First-principles data

Formula	System	Method	Remark	ΔE_rxn per atom removed (overall reaction) [eV]
F-terminated m-HfO2(-111) (18.3 F nm⁻²)	reaction Hf* + 4 F* + 3 CH3OH(g) → Hf vacancy + HfF(OCH3)3(g) + 3 HF(g) at a top Hf atom (originally bonded to already come out onto the surface, 6.3 Å from its site, and has 6 F), restructured surface, 1.31 nm² supercell	HSE06-D3(BJ)//r²SCAN+rVV10	r2SCAN+rVV10 missed its lab check on which materials etch; the surface has many rebuilt forms, and lower ones may exist; the surface is metastable, as it has a lower form	3.82